With r²SCAN, of the electrons alone, at long wavelengths, we obtain for Ba2Bi2O2Se3 [C2/m] a real part of the refractive index of 2.816 and a n_max − n_min of 1.037.

With r²SCAN, of the electrons alone, we obtain for ZnBe2F6 [C2] a real part of the refractive index of 1.372 and a n_max − n_min of 0.006.

Calculations on K2HgO2 [I4/mmm] with r²SCAN, of the electrons alone, at long wavelengths yield a real part of the refractive index of 1.725 and a n_max − n_min of 0.211.

Calculations on Mg(N3)2 [Pnnm] with r²SCAN, of the electrons alone, at long wavelengths yield a real part of the refractive index of 1.618 and a n_max − n_min of 0.372.

Calculations on Ca3Bi2 (calcium bismuthide) [P-3m1] with r²SCAN, of the electrons alone, at long wavelengths yield a real part of the refractive index of 2.971 and a n_max − n_min of 0.184.

Calculations on Cd2At2IO9(IO3) [P2_1] with r²SCAN, of the electrons alone, at long wavelengths yield a real part of the refractive index of 2.156 and a n_max − n_min of 0.044.

With r²SCAN, of the electrons alone, at long wavelengths, we obtain for Al2VO4(PO4) [P-4] a real part of the refractive index of 1.525 and a n_max − n_min of 0.003.

With r²SCAN, of the electrons alone, at long wavelengths, we obtain for PbSbO2Cl [Cmcm] a real part of the refractive index of 2.278 and a n_max − n_min of 0.107. As measured, it has a refractive index of 2.35 (nadorite, single crystal, at 671 nm, lithium light).